Simulation summary

compound	system	theory	remark	result
clean Si0.5Ge0.5(001)-2×1	band of the Si-H stretch of SiH bonded to two Cl and Si (one mode per cell) at the reacting site after the step SiH2Cl2(g) → SiHCl2* + H* (at the two atoms of one dimer (bare Si and bare Si)), computational cell 2.5 nm² in area	r2SCAN+rVV10	the product may have lower forms	harmonic frequency ω 2211 1/cm; Morse-corrected vibrational frequency 2131 1/cm; harmonic frequency with H replaced by D 1591 1/cm
TS1 of Si-N scission by H$_{3}$PO$_{4}$(aq) (silicon nitride modeled as the cluster SiF$_{3}$-N(SiH$_{3}$)$_{2}$)	3 further explicit waters, etchant at 1 mol/L, associative path; at this point: Si-O forms	ωB97M-V/SMD//B3LYP-D4	-	bond order (Wiberg) of the Si–N linkage to the departing fragment 0.81; IAO charge on the central Si atom 2.02 e; IAO charge q(N) of the leaving atom -1.35 e; Si-O Wiberg bond order (forming bond) 0.14
zincblende aluminum arsenide	substitutional boron on the aluminum site, neutral charge state, defect density 1×10²⁰ cm⁻³	r2SCAN + T-matrix and Boltzmann transport	this method missed its lab check	lattice thermal conductivity suppression (1 − κ$_{L}$/κ$_{L}$,0) at 300 K 43 %; increase in inverse thermal conductivity at 300 K 7.6 m K/kW
Mo–(cyclic CCHCHCHCHCH) fragment on the Mo(111) surface	-	r2SCAN+rVV10//rev-vdW-DF2	the same calculation in rev-vdW-DF2 missed its lab check	formation energy relative to Mo(s), CH$_{4}$(g) and H$_{2}$(g) 5.20 eV